Crystal  Case  Theory  Remark  Result
oxidation of SiH(GeH₃)₂–GeH₃ (SiGe model cluster) at the Si–Ge bond by CH3COOOH(aq)  3 additional explicit water molecules, 1 M etchant, single-step oxidation, alternative to the lowest pathway found  PBE0-D3(BJ)/SMD//B3LYP-D4  this method missed its lab check; ωB97M-V's barriers for Ge and SiGe are far above those from measured etch rates  overall free-energy barrier ΔG‡ (25 °C, largest climb from the reactants or any earlier minimum) 111.3 kJ mol⁻¹
aqueous HF + H₃PO₄ etch step that breaks the Si-O bond of the SiO₂ model cluster SiF₃-OSiH₃  associative mechanism, 3 additional explicit waters, preformed etchant complex at 1 mol/L  LC-ωPBE-D3(BJ)/SMD//B3LYP-D4  this method missed its lab check  overall free-energy barrier ΔG‡ (25 °C, largest climb from the reactants or any earlier minimum) 39.6 kJ mol⁻¹; log10 of the per-bond transition state theory rate in s⁻¹ at 25 °C with 1 M preformed etchant complex 5.8
the aqueous cleavage of the Si-N bond of Si(NH2)2F-NHSiH3 (a cluster model of silicon nitride) by water  3 further explicit waters, in pure water, associative path  ωB97M-V/C-PCM//B3LYP-D4  this method missed its lab check; ωB97M-V's Si-N barriers are far below those from measured etch rates  overall free-energy barrier ΔG‡ (25 °C, largest climb from the reactants or any earlier minimum) 69.1 kJ mol⁻¹; log10(k_Eyring/s⁻¹) per bond at 25 °C in pure water 0.7
reaction in water in which peracetic acid oxidizes the Si–Si bond of SiHF₂–SiH₃ (a molecular model of silicon)  stepwise oxidative pathway, 1 M etchant, 3 added explicit waters  ωB97M-V/C-PCM//B3LYP-D4  this method missed its lab check  overall free-energy barrier ΔG‡ (25 °C, largest climb from the reactants or any earlier minimum) 75.6 kJ mol⁻¹; lg(k/s⁻¹) per bond from Eyring theory at 25 °C and c(etchant) = 1 mol/L -0.5
the aqueous cleavage of the Si-F bond of SiF3-F by HO2⁻ (keeping its O-O bond)  3 further explicit waters, etchant at 1 mol/L, associative path  ωB97M-V/SMD//B3LYP-D4  this method missed its lab check  Gibbs free energy of activation ΔG‡ at 25 °C for the greatest climb from the reactants or any previously reached minimum (whether or not on the path) 65.5 kJ mol⁻¹; lg(k/s⁻¹) per bond from Eyring theory at 25 °C and c(etchant) = 1 mol/L 1.3
W–O bond scission in aqueous WO₂(OH)-OWO₂OH, a molecular model of WO₃, by H2O with the aid of NH₃  3 extra explicit H2O, [etchant] = 1 M, hydrolysis pathway  LC-ωPBE-D3(BJ)/SMD//B3LYP-D4  this method missed its lab check; the metal has fewer neighbors than in many solids, so may react far more easily than its film; the metal may hold too few waters; ωB97M-V's barriers on metals are below measured ones; forms with a further bridge, which can be much lower, were left out  overall free-energy barrier ΔG‡ (25 °C, largest climb from the reactants or any earlier minimum) 51.5 kJ mol⁻¹; lg(k/s⁻¹) per bond from Eyring theory at 25 °C and c(etchant) = 1 mol/L 3.8
aqueous-phase Si–H bond scission by HF in the native silicon oxide model cluster Si(OSiH₃)(SiH₃)₂-H  associative pathway, 3 additional explicit waters, etchant concentration 1 mol/L  ωB97M-V/SMD//B3LYP-D4  this method missed its lab check  overall free-energy barrier ΔG‡ (25 °C, largest climb from the reactants or any earlier minimum) 71.5 kJ mol⁻¹; lg(k/s⁻¹) per bond from Eyring theory at 25 °C and c(etchant) = 1 mol/L 0.3; log_10 of the per-bond second-order Eyring rate constant (M⁻¹ s⁻¹) at 25 °C in the dilute limit 0.3
HF₂⁻-mediated In–N bond scission in the InN model cluster In(OH)F(H₂O)-NHIn(OH)₂(H₂O) in water  3 added explicit waters, c(etchant) = 1 mol/L, via initial addition of the new group to the metal  ωB97M-V/SMD//B3LYP-D4  this method missed its lab check; the metal has fewer neighbors than in many solids, so may react far more easily than its film; the metal may hold too few waters; ωB97M-V's barriers on metals are below measured ones; forms with a further bridge, which can be much lower, were left out  overall free-energy barrier ΔG‡ (25 °C, largest climb from the reactants or any earlier minimum) 71.2 kJ mol⁻¹; lg(k/s⁻¹) per bond from Eyring theory at 25 °C and c(etchant) = 1 mol/L 0.3
the aqueous cleavage of the Si-N bond of Si(OH)3-NHSiH3 (a cluster model of silicon nitride) by HF2⁻  3 further explicit waters, etchant at 1 mol/L, associative path  DLPNO-CCSD(T)/CBS//B3LYP-D4 plus ωB97M-V/SMD solvation  this method missed its lab check; ωB97M-V's Si-N barriers are far below those from measured etch rates  overall free-energy barrier ΔG‡ (25 °C, largest climb from the reactants or any earlier minimum) 64.3 kJ mol⁻¹; lg(k/s⁻¹) per bond from Eyring theory at 25 °C and c(etchant) = 1 mol/L 1.5
the aqueous cleavage of the Si-O bond of SiF-O at a corner of the cage Si4O6, whose other corners bear H (a cluster model of SiO2) by OH⁻  3 further explicit waters, etchant at 1 mol/L, associative path  r²SCAN-D4/SMD//B3LYP-D4  this method missed its lab check  overall free-energy barrier ΔG‡ (25 °C, largest climb from the reactants or any earlier minimum) 36.6 kJ mol⁻¹; lg(k/s⁻¹) per bond from Eyring theory at 25 °C and c(etchant) = 1 mol/L 6.4
cleavage of the Ga–N bond by H₂SO₄ in water for the Ga(OH)₂(H₂O)-NHGa(OH)₂(H₂O) cluster model of GaN  reactants plus 3 explicit H2O, preformed etchant complex conc. 1 M, incoming group attaches to the metal first  ωB97M-V/C-PCM//B3LYP-D4  this method missed its lab check; the metal has fewer neighbors than in many solids, so may react far more easily than its film; the metal may hold too few waters; ωB97M-V's barriers on metals are below measured ones; forms with a further bridge, which can be much lower, were left out  overall free-energy barrier ΔG‡ (25 °C, largest climb from the reactants or any earlier minimum) 56.8 kJ mol⁻¹; log10 of the per-bond transition state theory rate in s⁻¹ at 25 °C with 1 M preformed etchant complex 2.8
aqueous cleavage of the Si-H bond of Si(AsH2)(SiH3)(OH)-H (a cluster model of silicon with arsenic) by HF  associative pathway, 3 additional explicit waters, etchant concentration 1 mol/L  PBE0-D3(BJ)/SMD//B3LYP-D4  this method missed its lab check  overall free-energy barrier ΔG‡ (25 °C, largest climb from the reactants or any earlier minimum) 58.4 kJ mol⁻¹; lg(k/s⁻¹) per bond from Eyring theory at 25 °C and c(etchant) = 1 mol/L 2.6
SiH₂-Si bond cleavage on model Si(100) (edge of a Si10 cage, H caps, etchant: OH⁻, solvent: water)  3 additional explicit water molecules, 1 M etchant, direct pathway without an adduct, not the lowest path found  LC-ωPBE-D3(BJ)/SMD//B3LYP-D4  this method missed its lab check  overall free-energy barrier ΔG‡ (25 °C, largest climb from the reactants or any earlier minimum) 74.6 kJ mol⁻¹
aqueous reaction Si(OH)₂NH(SiH₂NH)₂ (ring cluster model of silicon nitride) + HF₂⁻ with Si–N cleavage at Si(OH)₂-NH  with 3 extra explicit water molecules and 1 M etchant, via an associative route other than the lowest route identified  ωB97M-V/C-PCM//B3LYP-D4  this method missed its lab check; ωB97M-V's Si-N barriers are far below those from measured etch rates  overall free-energy barrier ΔG‡ (25 °C, largest climb from the reactants or any earlier minimum) 72.2 kJ mol⁻¹
breaking of the Si–Br bond in SiH₃-Br by aqueous OH⁻  microsolvated by 3 additional H2O, c(etchant) = 1 mol/L, direct path without an adduct  ωB97M-V/SMD//B3LYP-D4  this method missed its lab check; rough, as its top isn't a saddle  overall free-energy barrier ΔG‡ (25 °C, largest climb from the reactants or any earlier minimum) 29.8 kJ mol⁻¹; lg(k/s⁻¹) per bond from Eyring theory at 25 °C and c(etchant) = 1 mol/L 7.6
cleavage of the Si–O bond by H₃PO₄ in water for the SiF₃-OSiH₃ cluster model of SiO₂  associative pathway, 3 additional explicit waters, etchant concentration 1 mol/L  ωB97M-V/C-PCM//B3LYP-D4  this method missed its lab check  overall free-energy barrier ΔG‡ (25 °C, largest climb from the reactants or any earlier minimum) 56.8 kJ mol⁻¹; lg(k/s⁻¹) per bond from Eyring theory at 25 °C and c(etchant) = 1 mol/L 2.8
the aqueous cleavage of the Ga-O bond of Ga(OH)2(H2O)-OGa(OH)2(H2O) (a cluster model of Ga2O3) by NH3  3 further explicit waters, etchant at 1 mol/L, a path on which the metal first binds the new group  ωB97M-V/SMD//B3LYP-D4  this method missed its lab check; the metal has fewer neighbors than in many solids, so may react far more easily than its film; the metal may hold too few waters; ωB97M-V's barriers on metals are below measured ones; forms with a further bridge, which can be much lower, were left out  overall free-energy barrier ΔG‡ (25 °C, largest climb from the reactants or any earlier minimum) 38.3 kJ mol⁻¹; lg(k/s⁻¹) per bond from Eyring theory at 25 °C and c(etchant) = 1 mol/L 6.1
aqueous cleavage of the In-O bond of In(OH)2(H2O)-OGa(OH)2(H2O) (a cluster model of an oxide of In, Ga, Zn or Sn, such as IGZO or ITO) by H2O2 (keeping its O-O bond)  3 added explicit waters, c(etchant) = 1 mol/L, via initial addition of the new group to the metal  ωB97M-V/SMD//B3LYP-D4  this method missed its lab check; the metal has fewer neighbors than in many solids, so may react far more easily than its film; the metal may hold too few waters; ωB97M-V's barriers on metals are below measured ones; forms with a further bridge, which can be much lower, were left out  overall free-energy barrier ΔG‡ (25 °C, largest climb from the reactants or any earlier minimum) 43.4 kJ mol⁻¹; lg(k/s⁻¹) per bond from Eyring theory at 25 °C and c(etchant) = 1 mol/L 5.2
Si nitride Si-N scission by HCl (Si(OH)₃-N(SiH₃)₂ cluster, aqueous phase)  associative mechanism, not the lowest pathway located, 3 additional explicit waters, preformed etchant complex at 1 mol/L  ωB97M-V/SMD//B3LYP-D4  this method missed its lab check; ωB97M-V's Si-N barriers are far below those from measured etch rates  overall free-energy barrier ΔG‡ (25 °C, largest climb from the reactants or any earlier minimum) 57.2 kJ mol⁻¹
aqueous cleavage of the Si-C bond of Si(OH)3-CH2OH (a cluster model of a low-k film, as made or after a plasma) by HF  with 3 extra explicit water molecules and 1 M etchant, via an associative route other than the lowest route identified  LC-ωPBE-D3(BJ)/SMD//B3LYP-D4  this method missed its lab check  overall free-energy barrier ΔG‡ (25 °C, largest climb from the reactants or any earlier minimum) 169.3 kJ mol⁻¹
HF₂⁻-mediated Si–Ge bond scission in the SiGe model cluster SiHF₂-GeH₃ in water  associative pathway, 3 additional explicit waters, etchant concentration 1 mol/L  LC-ωPBE-D3(BJ)/SMD//B3LYP-D4  this method missed its lab check; ωB97M-V's barriers for Ge and SiGe are far above those from measured etch rates  overall free-energy barrier ΔG‡ (25 °C, largest climb from the reactants or any earlier minimum) 60.4 kJ mol⁻¹; lg(k/s⁻¹) per bond from Eyring theory at 25 °C and c(etchant) = 1 mol/L 2.2
cleavage of the Ga–As bond by HBr in water for the Ga(OH)₂(H₂O)-AsH₂ cluster model of GaAs  reactants plus 3 explicit H2O, preformed etchant complex conc. 1 M, incoming group attaches to the metal first  ωB97M-V/C-PCM//B3LYP-D4  this method missed its lab check; the metal has fewer neighbors than in many solids, so may react far more easily than its film; the metal may hold too few waters; ωB97M-V's barriers on metals are below measured ones  overall free-energy barrier ΔG‡ (25 °C, largest climb from the reactants or any earlier minimum) 90.7 kJ mol⁻¹; log10 of the per-bond transition state theory rate in s⁻¹ at 25 °C with 1 M preformed etchant complex -3.1
Ge–F bond-breaking reaction of Ge(OH)₃-F with HCl in water  associative mechanism, 3 additional explicit waters, preformed etchant complex at 1 mol/L  ωB97M-V/C-PCM//B3LYP-D4  this method missed its lab check  overall free-energy barrier ΔG‡ (25 °C, largest climb from the reactants or any earlier minimum) 29.1 kJ mol⁻¹; log10 of the per-bond transition state theory rate in s⁻¹ at 25 °C with 1 M preformed etchant complex 7.7
the aqueous cleavage of the Zn-O bond of Zn(OH)(H2O)2-OIn(OH)2(H2O) (a cluster model of an oxide of In, Ga, Zn or Sn, such as IGZO or ITO) by oxalic acid  3 further explicit waters, etchant at 1 mol/L, a path on which the metal first binds the new group  ωB97M-V/SMD//B3LYP-D4  this method missed its lab check; rough, as its top isn't a saddle; the metal has fewer neighbors than in many solids, so may react far more easily than its film; the metal may hold too few waters; ωB97M-V's barriers on metals are below measured ones; forms with a further bridge, which can be much lower, were left out  overall free-energy barrier ΔG‡ (25 °C, largest climb from the reactants or any earlier minimum) 43.2 kJ mol⁻¹; lg(k/s⁻¹) per bond from Eyring theory at 25 °C and c(etchant) = 1 mol/L 5.2
the aqueous cleavage of the Si-O bond of Si(OSiH3)2(OH)-OSiH3 (a cluster model of SiO2) by H3PO4  3 further explicit waters, etchant at 1 mol/L, a second alternative to the lowest path found, associative path  ωB97M-V/C-PCM//B3LYP-D4  this method missed its lab check  overall free-energy barrier ΔG‡ (25 °C, largest climb from the reactants or any earlier minimum) 97.5 kJ mol⁻¹
aqueous cleavage of the Si-Si bond of SiH(OH)-SiH2 in the ring SiH(OH)(SiH2)3 (a cluster model of amorphous silicon) by F⁻  associative pathway, 3 additional explicit waters, etchant concentration 1 mol/L  LC-ωPBE-D3(BJ)/SMD//B3LYP-D4  this method missed its lab check  overall free-energy barrier ΔG‡ (25 °C, largest climb from the reactants or any earlier minimum) 44.0 kJ mol⁻¹; lg(k/s⁻¹) per bond from Eyring theory at 25 °C and c(etchant) = 1 mol/L 5.1
the aqueous oxidation of the Si-Si bond of SiH2(OH)-SiH(SiH3)2 (a cluster model of silicon) by HO2⁻  3 further explicit waters, etchant at 1 mol/L, multistep oxidation  PBE0-D3(BJ)/SMD//B3LYP-D4  this method missed its lab check  overall free-energy barrier ΔG‡ (25 °C, largest climb from the reactants or any earlier minimum) 38.8 kJ mol⁻¹; lg(k/s⁻¹) per bond from Eyring theory at 25 °C and c(etchant) = 1 mol/L 6.0
Si nitride Si-N scission by HF (Si(NH₂)₂F-NHSiH₃ cluster, aqueous phase)  with 3 extra explicit water molecules and 1 M etchant, via an associative route other than the lowest route identified  LC-ωPBE-D3(BJ)/SMD//B3LYP-D4  this method missed its lab check; ωB97M-V's Si-N barriers are far below those from measured etch rates  overall free-energy barrier ΔG‡ (25 °C, largest climb from the reactants or any earlier minimum) 76.3 kJ mol⁻¹
Si–H bond-breaking reaction of Si(GeH₃)(SiH₃)₂–H, a cluster model for SiGe, with OH⁻(aq)  associative pathway, 3 additional explicit waters, etchant concentration 1 mol/L  ωB97M-V/SMD//B3LYP-D4  this method missed its lab check  overall free-energy barrier ΔG‡ (25 °C, largest climb from the reactants or any earlier minimum) 77.6 kJ mol⁻¹; lg(k/s⁻¹) per bond from Eyring theory at 25 °C and c(etchant) = 1 mol/L -0.8; log_10 of the per-bond second-order Eyring rate constant (M⁻¹ s⁻¹) at 25 °C in the dilute limit -0.8
cleavage of the Si–O bond by HCl in water for the SiF₃-OSi(OH)₃ cluster model of SiO₂  associative mechanism, 3 additional explicit waters, preformed etchant complex at 1 mol/L  r²SCAN-D4/SMD//B3LYP-D4  this method missed its lab check  overall free-energy barrier ΔG‡ (25 °C, largest climb from the reactants or any earlier minimum) 74.9 kJ mol⁻¹; log10 of the per-bond transition state theory rate in s⁻¹ at 25 °C with 1 M preformed etchant complex -0.3
HO₂⁻-induced Ga–O scission in Ga(OH)₂(H₂O)-OGa(OH)₂(H₂O) (a cluster mimicking Ga₂O₃) in aqueous medium via a pathway that preserves the reagent's O–O bond  alternative path (not the lowest found) with the incoming ligand adding to the metal first, 3 extra explicit waters, 1 M etchant  PBE0-D3(BJ)/SMD//B3LYP-D4  this method missed its lab check; the metal has fewer neighbors than in many solids, so may react far more easily than its film; the metal may hold too few waters; ωB97M-V's barriers on metals are below measured ones; forms with a further bridge, which can be much lower, were left out  overall free-energy barrier ΔG‡ (25 °C, largest climb from the reactants or any earlier minimum) 48.9 kJ mol⁻¹
the aqueous cleavage of the Ga-P bond of Ga(OH)2(H2O)-PH2 (a cluster model of GaP) by HF  3 further explicit waters, etchant at 1 mol/L, a path on which the metal first binds the new group  PBE0-D3(BJ)/SMD//B3LYP-D4  this method missed its lab check; the metal has fewer neighbors than in many solids, so may react far more easily than its film; the metal may hold too few waters; ωB97M-V's barriers on metals are below measured ones  overall free-energy barrier ΔG‡ (25 °C, largest climb from the reactants or any earlier minimum) 63.9 kJ mol⁻¹; lg(k/s⁻¹) per bond from Eyring theory at 25 °C and c(etchant) = 1 mol/L 1.6